DFT results

V_Bi^0 in Bi3Ca5 (P63/mcm, hexagonal) (32-atom simulation cell, Ca-rich chemical potentials) was studied in HSE06 (remark: doubtful: it includes the strain energy of another functional's geometry), where its E_form equals 0.53 eV.
V_Al^0 (site 2 of 2) in AlAs2B (R3m, rhombohedral) (72-atom supercell, referenced to the pure elements) was studied in r2SCAN (remark: doubtful), where its E_form equals 1.86 eV.
Within optB88-vdW, Te_Mo^0 (site 3 of 4) in Mo4SSeTe6 (Cm, monoclinic) (24-atom supercell, referenced to the pure elements) (remark: doubtful: it includes the strain energy of another functional's geometry) is found to have an E_form of 3.73 eV.
A neutral Nb vacancy (site 3 of 4) in TaNb7N5 (Amm2) (26-atom cell, from the pure elements) was studied in r²SCAN+SOC (remark: doubtful: it includes the strain energy of another functional's geometry), where its E_form equals 1.90 eV.